PET-OMat-S (machine-learned potential) run on SnSi5Ge6 (space group P3m1), neutral germanium vacancy (V_Ge) (site 5 of 6), supercell size: 48 atoms, reference: pure elements finished: defect formation energy = 0.77 eV
PET-OMat-S (machine-learned potential) run on GeBi2Te4, neutral bismuth-on-tellurium antisite defect (Bi_Te) (next to 3 Ge) in a sheet, biaxial strain ε∥ = +1%, cell size 28 atoms, pure-element references finished: defect formation energy = 0.91 eV
MACE-MPA-0 (machine-learned potential) run on GeSi15 (space group P3m1), neutral silicon vacancy (V_Si) (site 12 of 15), 48-atom cell, Ge-rich growth conditions finished: defect formation energy = 2.19 eV
PBE run on lead metaantimonate (space group P-31m), neutral interstitial hydrogen atom (H_i), supercell size: 27 atoms, reference: pure elements finished: defect formation energy = 0.94 eV
PBE run on NbTaK2O6 (space group Pm), neutral oxygen vacancy (V_O) (site 5 of 5), supercell size: 30 atoms, reference: pure elements (remark: doubtful: it includes the strain energy of another functional's geometry) finished: defect formation energy = 5.65 eV
SevenNet-0 (machine-learned potential) run on 2H-tungsten(IV) sulfide (space group P63/mmc), neutral tungsten interstitial (W_i), 24-atom cell, S-rich growth conditions (remark: doubtful: it includes the strain energy of another functional's geometry) finished: defect formation energy = 5.11 eV
PBE run on ZrPtSi (space group Pnma), neutral Pt-on-Zr antisite, 24-atom cell, from the pure elements finished: defect formation energy = 2.56 eV
r2SCAN run on NaCl-type hafnium(IV) carbide, neutral hafnium vacancy (V_Hf), 32-atom cell, C-rich growth conditions finished: defect formation energy = 7.24 eV
PBEsol+D3 run on SnGeSe4 (space group I-4), neutral Ge vacancy, under +0.8% of biaxial strain in the (001) plane, 30-atom cell, from the pure elements finished: defect formation energy = 2.33 eV
PET-MAD-S 1.6+D3(BJ) (machine-learned potential) run on WMoS2Se2 (space group P-6m2), neutral F interstitial, 24-atom cell, from the pure elements finished: defect formation energy = 0.07 eV
PBEsol run on HgCuZr4 (space group P4/mmm), neutral copper vacancy (V_Cu), supercell size: 24 atoms, reference: pure elements (remark: doubtful: it includes the strain energy of another functional's geometry) finished: defect formation energy = 1.32 eV
PBEsol run on Ti3ZrO8 (space group Pm), neutral oxygen vacancy (V_O) (site 8 of 8), supercell size: 24 atoms, reference: pure elements finished: defect formation energy = 5.31 eV